Task: estimate the r²SCAN result for zinc telluride (F-43m).
Answer: Bader charge of Te on the site beside 4 Zn -0.59 e and Bader charge of Zn on the site beside 4 Te 0.59 e

Task: estimate the r²SCAN result for a native tellurium interstitial (Te(i)) in zinc-blende cadmium telluride (F-43m) (q = 0).
Answer: average partial charge from Bader analysis of 2 tellurium atoms 1.4 Å away from the defect center -0.37 e, average partial charge from Bader analysis of 2 cadmium atoms 3.0 Å away from the defect center 0.62 e, average partial charge from Bader analysis of 2 cadmium atoms 3.5 Å away from the defect center 0.57 e, average partial charge from Bader analysis of 2 tellurium atoms 4.4 Å away from the defect center -0.57 e, average partial charge from Bader analysis of 2 tellurium atoms 4.7 Å away from the defect center -0.59 e and average partial charge from Bader analysis of 2 tellurium atoms 4.8 Å away from the defect center -0.60 e